Calculated properties

bare Cu(111) versus bare amorphous HfO2, initial uptake of tetrakis(ethylmethylamido)hafnium with no inhibitor, 10 Pa precursor partial pressure by transition-state theory on optB88-vdW//r2SCAN+rVV10 (no better than guessing on published processes) (remark: r2SCAN+rVV10 missed its lab check on sticking probabilities; first steps on ideal surfaces, not a film's selectivity; one patch of a glass that a learned potential made; this approach missed its lab check on selectivity; uptake on Cu(111) may be too high; uptake on bare HfO2 may be too high) => log10 of the uptake rate on Cu(111) over that on bare HfO2 (150 °C) 0.0, log10 of the uptake rate on Cu(111) over that on bare HfO2 (250 °C) 0.0, log10 of the uptake rate on Cu(111) over that on bare HfO2 (350 °C) -0.3